Compound	Space group	Case	Functional	Remark	Result
Na2AgTlF6	R3	Sn substituting for Tl, 1 in 4	HSE	doubtful: it includes the strain energy of another functional's geometry	energy of substitution -2.2 eV
CaF2	Fm-3m	Nb substituting for Ca, 1 in 8	r²SCAN+rVV10	doubtful: the run may have ended in a false, metastable or unconverged electronic or spin state	energy of substitution 7.2 eV
trigonal RhPd	P3m1, trigonal	(11-20) facet, slab thickness = 8.1 Å	rev-vdW-DF2	doubtful: it includes the strain energy of another functional's geometry	E_surf 2.3 J m⁻²
tetragonal Sr2Pd4P3	I-4m2, tetragonal	(100) facet, slab thickness = 6.3 Å	r²SCAN+rVV10	-	work function Φ 3.9 eV
CuSiO3	Pmma	Ca substituting for Cu, 1 in 8	rVV10	not the ground state	net spin magnetic moment per cell 7 μ_B; largest on-site spin moment 0.671 μ_B
orthorhombic Ca4H2F2BrCl3	Fmm2, orthorhombic	-	r²SCAN+D3(BJ)	-	mean interatomic distance between chlorine and its 8 nearest neighbouring atoms 3.002 Å
hexagonal LiO	-	Sc substitutional on Li (site 1 of 2), 1 of 16 replaced	PBEsol+SOC	-	net spin magnetic moment per cell 1.999 μ_B; largest on-site spin moment 0.527 μ_B; largest single-atom μ_orb (magnitude) 0.004 μ_B
tetragonal BaSrCu2S2F2	P4mm, tetragonal	neutral vacancy on the F sublattice, relative to the pure elements, supercell of 32 atoms	HSE	doubtful: it includes the strain energy of another functional's geometry	energy of formation 6.5 eV
Ta2NbAsP2	-	(010) film, about 15 Å thick ({10-10} on the underlying hexagonal axes), with V for the outermost Ta	GGA-PBEsol	-	DOS within ~0.2 eV of E_F 0.525 states/eV per atom; DOS spin polarization near E_F 2.29 %; largest on-site spin moment 1.272 μ_B
monoclinic Rh2Co8Pt	C2/m, monoclinic	-	HISS	doubtful: the run may have ended in a false, metastable or unconverged electronic or spin state	DOS within ~0.4 eV of E_F 0.252 states/eV per atom; DOS spin polarization near E_F -18.08 %; largest on-site spin moment 2.400 μ_B
SrGeF6	Fm-3m	(110) surface, 5.9 Å film	r²SCAN	-	E_surf 0.5 J m⁻²
LaCu4Ga6	P-6m2	Si substituting for Ga (12-fold site), 1 in 18	r²SCAN	-	cell parameter a 7.038 Å; lattice parameter c 4.064 Å; average distance from the dopant site to its 12 nearest neighbors 2.823 Å; change in cell volume per atom -0.316 %
monoclinic Hf4ZnN2	P2_1/m, monoclinic	neutral H interstitial defect, relative to the pure elements, supercell of 28 atoms	HSE	doubtful: it includes the strain energy of another functional's geometry	energy of formation -0.5 eV
trigonal Rb3K3Cd6AsP5	P31m, trigonal	-	GGA-PBEsol	doubtful: the gap is so narrow that the bands may be inverted	CBM effective mass 0.03 m0
Ca3Cu2Al7	C2/m	Ag substituting for Cu, 1 in 6	DFT-LDA	doubtful: it includes the strain energy of another functional's geometry	energy of substitution 0.1 eV
rhombohedral HfZrCS	R3m, rhombohedral	(11-20) facet, slab thickness = 8.4 Å	MACE-MPA-0 (machine-learned potential)	-	E_surf 2.0 J m⁻²
Zr4IrGa	P4/mcc	-	r²SCAN+SOC	-	DOS within ~0.4 eV of E_F 1.105 states/eV per atom
trigonal CoPt2Ni9	P-3m1, trigonal	-	GGA-PBEsol	-	atomic volume 11 Å³ per atom
rhombohedral TiNiAl5	R3m, rhombohedral	Si substitutional on Al (site 5 of 5), 1 of 20 replaced	mBEEF	doubtful: it includes the strain energy of another functional's geometry	energy of substitution 0.2 eV
tetragonal Ba2Pt4GeSb3	P-4m2, tetragonal	-	SevenNet-l3i5 (machine-learned potential)	-	atomic volume 24 Å³ per atom
W2V4O11N	Cm	-	BLYP	-	DOS within ~0.4 eV of E_F 0.464 states/eV per atom; DOS spin polarization near E_F 87.52 %; largest on-site spin moment 1.635 μ_B
Li2NbVS4	Amm2	-	MS0	-	calculated band gap E_g 0.2 eV
Sc2Al3InTe8	C2/m	-	PET-MAD-S 1.6 (machine-learned potential)	-	polycrystalline shear modulus in the Voigt-Reuss-Hill approximation 20.40 GPa; isotropic Young's modulus in the Voigt–Reuss–Hill (VRH) scheme 53.50 GPa; highest zone-center phonon frequency of the computed cell 282.0 cm^-1; alloy formation enthalpy from the Imma parent compounds ScIn2Te4 and ScAl2Te4 4.390 meV atom⁻¹; ν_VRH 0.312; longitudinal acoustic velocity (polycrystalline average) 3.827 km/s
SrCa4S5	C2/m	(100) surface, 11.6 Å film	HISS	-	ionisation energy 5.4 eV